Simulation summary

When CoAs2O6 (P-31m) is calculated with the RPA on the spins' coupling (on r2SCAN+U's orbitals), the lead of parallel spins by the RPA is -5 meV per magnetic atom.

We ran the RPA on the spins' coupling (on r2SCAN+U's orbitals) on Al2VS4 (P-3m1) and found that its lead of parallel spins by the RPA is -74 meV per magnetic atom.